{"compound": "the aqueous cleavage of the Sn-O bond of SnF3-OSn(OH)3 (a cluster model of SnO2) by H3PO4", "system": "3 further explicit waters, etchant at 1 mol/L, a path on which the metal first binds the new group", "method": "LC-ωPBE-D3(BJ)/SMD//B3LYP-D4", "remark": "this method missed its lab check; no saddle was found, so a constrained structure stands in for it; includes the metal's uptake of water; the metal may hold too few waters; forms with a further bridge, which can be much lower, were left out", "ΔG‡(TS1) vs. separated reactants (Sn–O formation, 25 °C) [kJ/mol]": -116.6, "relative free energy of TS2 at 25 °C (Sn-O cleavage, separated reactants taken as zero) [kJ/mol]": -111.4}
{"compound": "H2O2-induced oxidation in water of the Ga–P linkage in a Ga(OH)2(H2O)–PH2 cluster representing GaP", "system": "3 further explicit waters, etchant at 1 mol/L, multistep oxidation", "method": "ωB97M-V/SMD//B3LYP-D4", "remark": "this method missed its lab check; includes the metal's uptake of water; the metal may hold too few waters", "first transition-state Gibbs energy referenced to infinitely separated reactants (gallium–oxygen bond formation and 2 hydrogen transfers, 25 °C) [kJ/mol]": 41.2, "Gibbs free energy of the first intermediate (bond intact, new non-water ligand on the metal) relative to the separated reactants at 25 °C [kJ/mol]": 3.3, "ΔG(separated reactants → TS2) at 25 °C (H transfer) [kJ/mol]": 72.7, "ΔG(separated reactants → Int2) at 25 °C, with the bond still intact and a new ligand other than water on the metal [kJ/mol]": 20.4}
{"compound": "Si–O bond cleavage in SiH3-OH by H2O in the aqueous phase", "system": "3 further explicit waters, in pure water, associative path", "method": "DLPNO-CCSD(T)/CBS//B3LYP-D4 plus ωB97M-V/SMD solvation", "remark": "this method missed its lab check; in ωB97M-V/SMD it lies below a neighboring minimum, so is no barrier from that side", "first transition-state Gibbs energy referenced to infinitely separated reactants (silicon–oxygen bond formation and 2 hydrogen transfers, 25 °C) [kJ/mol]": 107.3, "G(TS2) − ΣG(isolated reactants) for Si–O bond breaking with 2 H transfers at 25 °C [kJ/mol]": 107.0}
{"compound": "oxidation by aqueous H2O2 of the Si–Si bond in silicon modeled as a Si(OH)3–SiH2F cluster", "system": "3 further explicit waters, etchant at 1 mol/L, multistep oxidation", "method": "ωB97M-V/SMD//B3LYP-D4", "remark": "this method missed its lab check; in ωB97M-V/SMD it lies below a neighboring minimum, so is no barrier from that side", "relative Gibbs energy of TS1 (Si-O bond forming and H transfer, 25 °C, separated reactants taken as zero) [kJ/mol]": 32.9}
{"compound": "H2O attack and B-N bond breaking in B(NH2)(OH)-NHB(NH2)2 (cluster representing boron nitride), in water", "system": "3 further explicit waters, in pure water, associative path", "method": "ωB97M-V/SMD//B3LYP-D4", "remark": "this method missed its lab check; in ωB97M-V/SMD it lies below a neighboring minimum, so is no barrier from that side", "ΔG‡(TS1) vs. separated reactants (B–O formation, 25 °C) [kJ/mol]": 77.3, "Gibbs free energy of TS3 (H transfer) relative to the separated reactants at 25 °C [kJ/mol]": 33.2}
{"compound": "the aqueous cleavage of the Hf-O bond of Hf(OH)3-OHf(OH)3 (a cluster model of HfO2) by H3PO4", "system": "1 further explicit water, etchant at 1 mol/L, a path on which the metal first binds the new group", "method": "ωB97M-V/SMD//B3LYP-D4", "remark": "this method missed its lab check; in ωB97M-V/SMD it lies below a neighboring minimum, so is no barrier from that side; includes the metal's uptake of water; the metal may hold too few waters; forms with a further bridge, which can be much lower, were left out", "ΔG‡(TS1) vs. separated reactants (Hf–O formation, 25 °C) [kJ/mol]": -48.7}
{"compound": "the aqueous cleavage of the Si-N bond of SiF3-NHCH3 (a cluster model of SiCN) by F⁻", "system": "3 further explicit waters, etchant at 1 mol/L, associative path", "method": "DLPNO-CCSD(T)/CBS//B3LYP-D4 plus ωB97M-V/SMD solvation", "remark": "this method missed its lab check; no saddle was found, so a constrained structure stands in for it", "ΔG‡(TS1) vs. separated reactants (Si–F formation, 25 °C) [kJ/mol]": 29.0}
{"compound": "reaction in which aqueous H2O2 oxidizes the silicon–silicon bond of the Si(OH)3-Si(SiH3)2GeH3 cluster model for SiGe", "system": "3 further explicit waters, etchant at 1 mol/L, multistep oxidation", "method": "ωB97M-V/SMD//B3LYP-D4", "remark": "this method missed its lab check; in ωB97M-V/SMD it lies below a neighboring minimum, so is no barrier from that side", "relative Gibbs energy of TS1 (Si-O bond forming and H transfer, 25 °C, separated reactants taken as zero) [kJ/mol]": 69.6}
{"compound": "the aqueous cleavage of the Si-Si bond of SiF3-SiH2SiH3 (a cluster model of silicon) by OH⁻", "system": "3 further explicit waters, etchant at 1 mol/L, associative path", "method": "LC-ωPBE-D3(BJ)/SMD//B3LYP-D4", "remark": "this method missed its lab check; no saddle was found, so a constrained structure stands in for it", "ΔG‡(TS1) vs. separated reactants (Si–O formation, 25 °C) [kJ/mol]": 49.1}
{"compound": "Si–Si bond breaking by F⁻ attack on SiH(SiH3)2-SiH3 in water (cluster model for Si)", "system": "3 further explicit waters, etchant at 1 mol/L, associative path", "method": "LC-ωPBE-D3(BJ)/SMD//B3LYP-D4", "remark": "this method missed its lab check; no saddle was found, so a constrained structure stands in for it; in ωB97M-V/SMD it lies below a neighboring minimum, so is no barrier from that side", "ΔG‡(TS1) vs. separated reactants (Si–F formation, 25 °C) [kJ/mol]": 69.6, "relative Gibbs energy of TS2 (Si-Si cleavage, 25 °C, separated reactants = 0) [kJ/mol]": 126.9}
{"compound": "Si–Si bond breaking by F⁻ attack on Si(SiH3)F2-SiH3 in water (cluster model for Si)", "system": "4 further explicit waters, etchant at 1 mol/L, associative path", "method": "DLPNO-CCSD(T)/CBS//B3LYP-D4 plus ωB97M-V/SMD solvation", "remark": "this method missed its lab check; no saddle was found, so a constrained structure stands in for it", "ΔG‡(TS1) vs. separated reactants (Si–F formation, 25 °C) [kJ/mol]": 33.0, "relative Gibbs energy of TS2 (Si-Si cleavage, 25 °C, separated reactants = 0) [kJ/mol]": 53.7}
{"compound": "aqueous etching of the B–O linkage of the cluster BF2-OSi(OH)3, modelling borosilicate glass, by HF2⁻ and NH4⁺", "system": "3 further explicit waters, etchant at 1 mol/L, its parts already together, associative path", "method": "LC-ωPBE-D3(BJ)/SMD//B3LYP-D4", "remark": "this method missed its lab check; no saddle was found, so a constrained structure stands in for it", "relative Gibbs energy of TS1 (B-F bond forming and H transfer, 25 °C, separated reactants taken as zero) [kJ/mol]": 12.1, "ΔG(TS3, B–O cleavage) vs. separated reactants at 25 °C [kJ/mol]": 51.6}
{"compound": "the aqueous cleavage of the Si-Si bond of Si(OSiH3)(SiH3)2-SiH3 (a cluster model of silicon under its native oxide) by OH⁻", "system": "3 further explicit waters, etchant at 1 mol/L, associative path", "method": "ωB97M-V/C-PCM//B3LYP-D4", "remark": "this method missed its lab check", "relative Gibbs energy of TS1 (Si-O bond forming and H transfer, 25 °C, separated reactants taken as zero) [kJ/mol]": 30.7, "relative Gibbs energy of TS2 (Si-Si cleavage, 25 °C, separated reactants = 0) [kJ/mol]": 13.7}
{"compound": "the aqueous cleavage of the Si-Si bond of SiH(OSiH3)(SiH3)-SiH3 (a cluster model of silicon's native oxide) by OH⁻ with N(CH3)4⁺", "system": "3 further explicit waters, etchant at 1 mol/L, its parts already together, associative path", "method": "LC-ωPBE-D3(BJ)/SMD//B3LYP-D4", "remark": "this method missed its lab check; in ωB97M-V/SMD it lies below a neighboring minimum, so is no barrier from that side", "relative Gibbs energy of TS1 (Si-O bond forming and H transfer, 25 °C, separated reactants taken as zero) [kJ/mol]": 27.5, "Gibbs free energy of TS3 (H transfer) relative to the separated reactants at 25 °C [kJ/mol]": 7.5}
{"compound": "the aqueous cleavage of the In-O bond of In(OH)2(H2O)-OZn(OH)(H2O)2 (a cluster model of an oxide of In, Ga, Zn or Sn, such as IGZO or ITO) by oxalic acid", "system": "3 further explicit waters, etchant at 1 mol/L, a path on which the metal first binds the new group", "method": "ωB97M-V/C-PCM//B3LYP-D4", "remark": "this method missed its lab check; includes the metal's uptake of water; the metal may hold too few waters; forms with a further bridge, which can be much lower, were left out", "ΔG‡(TS1) vs. separated reactants (In–O formation, 25 °C) [kJ/mol]": -75.7, "Gibbs free energy of the first intermediate (bond intact, new non-water ligand on the metal) relative to the separated reactants at 25 °C [kJ/mol]": -105.8, "G(TS2) − ΣG(isolated reactants) for the In–O bond-forming step at 25 °C [kJ/mol]": -100.4, "ΔG(separated reactants → Int2) at 25 °C, with the bond still intact and a new ligand other than water on the metal [kJ/mol]": -135.6, "free energy of the third transition state (In-O bond breaking with hydrogen transfer) with respect to the isolated reactants at 25 °C [kJ/mol]": -82.3}
{"compound": "solution-phase oxidation by ClO⁻ of the Si–Si linkage in Si(SiH3)3–SiH3 (a cluster mimicking silicon, with water as solvent)", "system": "3 further explicit waters, etchant at 1 mol/L, multistep oxidation", "method": "r2SCAN-D4/SMD//B3LYP-D4", "remark": "this method missed its lab check; no saddle was found, so a constrained structure stands in for it", "ΔG‡(TS1) vs. separated reactants (Si–O formation, 25 °C) [kJ/mol]": 41.4}
{"compound": "cleavage of the Si–Si bond in the Si cluster model Si(SiH3)F2-SiH3 by aqueous HF2⁻", "system": "no further explicit waters, etchant at 1 mol/L, associative path", "method": "r2SCAN-D4/SMD//B3LYP-D4", "remark": "this method missed its lab check; no saddle was found, so a constrained structure stands in for it; in ωB97M-V/SMD it lies below a neighboring minimum, so is no barrier from that side; with so few waters the separated reactants lie too high, so the etchant seems too reactive", "ΔG‡(TS1) vs. separated reactants (Si–F formation, 25 °C) [kJ/mol]": 17.5}
{"compound": "the aqueous cleavage of the Si-H bond of Si(OH)3-H by acid hydrolysis with H3O⁺", "system": "3 further explicit waters, etchant at 1 mol/L, associative path", "method": "PBE0-D3(BJ)/SMD//B3LYP-D4", "remark": "this method missed its lab check; in ωB97M-V/SMD it lies below a neighboring minimum, so is no barrier from that side; probably too high, as the hydronium must stay beside the bond", "relative Gibbs energy of TS1 (Si-O bond forming and H transfer, 25 °C, separated reactants taken as zero) [kJ/mol]": 61.6}
{"compound": "aqueous reaction Si(OH)3-OH + H3O⁺ (acid hydrolysis of the Si-O bond)", "system": "6 further explicit waters, etchant at 1 mol/L, associative path", "method": "r2SCAN-D4/SMD//B3LYP-D4", "remark": "this method missed its lab check; in ωB97M-V/SMD it lies below a neighboring minimum, so is no barrier from that side; probably too high, as the hydronium must stay beside the bond", "relative Gibbs energy of TS1 (Si-O bond forming and H transfer, 25 °C, separated reactants taken as zero) [kJ/mol]": 56.0, "ΔG(separated reactants → TS2) at 25 °C (H transfer) [kJ/mol]": 50.1}
{"compound": "H2O2-induced oxidation in water of the Si–Ge linkage in a Si(GeH3)(SiH3)(OH)–GeH3 cluster representing SiGe", "system": "3 further explicit waters, etchant at 1 mol/L, multistep oxidation", "method": "ωB97M-V/C-PCM//B3LYP-D4", "remark": "this method missed its lab check; in ωB97M-V/SMD it lies below a neighboring minimum, so is no barrier from that side", "relative Gibbs energy of TS1 (Si-O bond forming and H transfer, 25 °C, separated reactants taken as zero) [kJ/mol]": 74.2}
{"compound": "aqueous oxidation of the Si-H bond of SiH2(NH2)-H (a cluster model of hydrogen-rich nitride or polysilazane) by peracetic acid", "system": "3 further explicit waters, etchant at 1 mol/L, multistep oxidation", "method": "ωB97M-V/C-PCM//B3LYP-D4", "remark": "this method missed its lab check; no saddle was found, so a constrained structure stands in for it", "ΔG‡(TS1) vs. separated reactants (Si–O formation, 25 °C) [kJ/mol]": 45.1}
{"compound": "the aqueous cleavage of the V-O bond of VO(OH)2-OVO(OH)2 (a cluster model of V2O5) by H3PO4", "system": "3 further explicit waters, etchant at 1 mol/L, a path on which the metal first binds the new group", "method": "r2SCAN-D4/SMD//B3LYP-D4", "remark": "this method missed its lab check; in ωB97M-V/SMD it lies below a neighboring minimum, so is no barrier from that side; includes the metal's uptake of water; the metal may hold too few waters; forms with a further bridge, which can be much lower, were left out", "ΔG‡(TS1) vs. separated reactants (V–O formation, 25 °C) [kJ/mol]": 27.8}
{"compound": "the aqueous cleavage of the Ge-Ge bond of GeH-Ge at a corner of a ten-atom cage cut from germanium and capped with H, as on a (111) face (a cluster model of germanium) by OH⁻", "system": "3 further explicit waters, etchant at 1 mol/L, direct path with no adduct", "method": "PBE0-D3(BJ)/SMD//B3LYP-D4", "remark": "this method missed its lab check; no saddle was found, so a constrained structure stands in for it", "free energy of TS1 (forming Ge-O, breaking Ge-Ge) relative to isolated reactants at 25 °C [kJ/mol]": 97.8}
{"compound": "F⁻-induced scission of the Y–O bond of Y(OH)2(H2O)-OSi(OH)3 (a model cluster for Y silicate) in water", "system": "3 further explicit waters, etchant at 1 mol/L, a path on which the metal first binds the new group", "method": "ωB97M-V/C-PCM//B3LYP-D4", "remark": "this method missed its lab check; includes the metal's uptake of water; the metal may hold too few waters; forms with a further bridge, which can be much lower, were left out", "ΔG‡(TS1) vs. separated reactants (Y–F formation, 25 °C) [kJ/mol]": -64.1, "ΔG of the intermediate vs. separated reactants (bond intact, new ligand other than H2O on the metal, 25 °C) [kJ/mol]": -107.6, "relative free energy of TS2 at 25 °C (Y-O cleavage, separated reactants taken as zero) [kJ/mol]": -69.5, "ΔG of the product complex vs. separated reactants (25 °C) [kJ/mol]": -97.4}
{"compound": "aqueous oxidation of the Ge-Ge bond of Ge(OGeH3)3-GeH3 (a cluster model of germanium under its native oxide) by H2O2", "system": "3 further explicit waters, etchant at 1 mol/L, multistep oxidation", "method": "LC-ωPBE-D3(BJ)/SMD//B3LYP-D4", "remark": "this method missed its lab check; in ωB97M-V/SMD it lies below a neighboring minimum, so is no barrier from that side", "first transition-state Gibbs energy referenced to infinitely separated reactants (germanium–oxygen bond formation and 2 hydrogen transfers, 25 °C) [kJ/mol]": 81.9}
{"compound": "aqueous cleavage of the In-O bond of In(OH)2(H2O)-OSn(OH)3 (a cluster model of an oxide of In, Ga, Zn or Sn, such as IGZO or ITO) by F⁻", "system": "3 further explicit waters, etchant at 1 mol/L, a path on which the metal first binds the new group", "method": "PBE0-D3(BJ)/SMD//B3LYP-D4", "remark": "this method missed its lab check; includes the metal's uptake of water; the metal may hold too few waters; forms with a further bridge, which can be much lower, were left out", "ΔG‡(TS1) vs. separated reactants (In–F formation, 25 °C) [kJ/mol]": -42.6, "ΔG of the intermediate vs. separated reactants (bond intact, new ligand other than H2O on the metal, 25 °C) [kJ/mol]": -80.7}
{"compound": "the aqueous cleavage of the B-O bond of B(OH)2-OSi(OH)3 (a cluster model of borosilicate glass) by HF", "system": "no further explicit waters, etchant at 1 mol/L, associative path", "method": "PBE0-D3(BJ)/SMD//B3LYP-D4", "remark": "this method missed its lab check; in ωB97M-V/SMD it lies below a neighboring minimum, so is no barrier from that side", "relative Gibbs energy of TS1 (B-F bond forming and H transfer, 25 °C, separated reactants taken as zero) [kJ/mol]": 66.8}
{"compound": "the aqueous cleavage of the B-O bond of BF2-OSi(OH)3 (a cluster model of borosilicate glass) by HF with HCl", "system": "3 further explicit waters, etchant at 1 mol/L, its parts already together, associative path", "method": "PBE0-D3(BJ)/SMD//B3LYP-D4", "remark": "this method missed its lab check; no saddle was found, so a constrained structure stands in for it", "relative Gibbs energy of TS1 (B-F bond forming and H transfer, 25 °C, separated reactants taken as zero) [kJ/mol]": 15.6, "ΔG(TS3, B–O cleavage) vs. separated reactants at 25 °C [kJ/mol]": 37.8}
{"compound": "rupture of the Hf–O linkage of HfF3–OSi(OH)3 (a molecular model of hafnium silicate) on reaction with HF in water", "system": "3 further explicit waters, etchant at 1 mol/L, a path on which the metal first binds the new group", "method": "ωB97M-V/SMD//B3LYP-D4", "remark": "this method missed its lab check; includes the metal's uptake of water; the metal may hold too few waters; forms with a further bridge, which can be much lower, were left out", "relative Gibbs energy of TS1 (Hf-F bond forming and H transfer, 25 °C, separated reactants taken as zero) [kJ/mol]": -48.9, "Gibbs free energy of the first intermediate (bond intact, new non-water ligand on the metal) relative to the separated reactants at 25 °C [kJ/mol]": -82.1, "ΔG(separated reactants → Int2) at 25 °C, with the bond still intact and a new ligand other than water on the metal [kJ/mol]": -92.7, "ΔG(TS3, Hf–O cleavage) vs. separated reactants at 25 °C [kJ/mol]": -72.2}
{"compound": "aqueous cleavage of the Ge-Ge bond of GeH-Ge at a corner of a ten-atom cage cut from germanium and capped with H, as on a (111) face (a cluster model of germanium) by water", "system": "3 further explicit waters, in pure water, direct path with no adduct", "method": "PBE0-D3(BJ)/SMD//B3LYP-D4", "remark": "this method missed its lab check; no saddle was found, so a constrained structure stands in for it", "free energy of TS1 (forming Ge-O, breaking Ge-Ge) relative to isolated reactants at 25 °C [kJ/mol]": 168.7}
{"compound": "Si–O bond cleavage in Si(OH)3-OH by H2O in the aqueous phase", "system": "2 further explicit waters, in pure water, associative path", "method": "DLPNO-CCSD(T)/CBS//B3LYP-D4 plus ωB97M-V/SMD solvation", "remark": "this method missed its lab check; in ωB97M-V/SMD it lies below a neighboring minimum, so is no barrier from that side", "first transition-state Gibbs energy referenced to infinitely separated reactants (silicon–oxygen bond formation and 2 hydrogen transfers, 25 °C) [kJ/mol]": 106.1, "G(TS2) − ΣG(isolated reactants) for Si–O bond breaking with 2 H transfers at 25 °C [kJ/mol]": 106.7}
{"compound": "HF2⁻ attack on the Ge-Ge bond of Ge(OGeH3)2(GeH3)-GeH3 in aqueous solution (cluster model of native-oxide-covered germanium)", "system": "3 further explicit waters, etchant at 1 mol/L, direct path with no adduct", "method": "ωB97M-V/SMD//B3LYP-D4", "remark": "this method missed its lab check; no saddle was found, so a constrained structure stands in for it", "free energy of TS1 (forming Ge-F, breaking Ge-Ge) relative to isolated reactants at 25 °C [kJ/mol]": 109.1}